Simulation summary

| compound | symmetry | theory | B_0 [GPa] |
|---|---|---|---|
| ordered Mg0.5Hg0.5SnP2 | I-4 | GGA-PBEsol | 63 |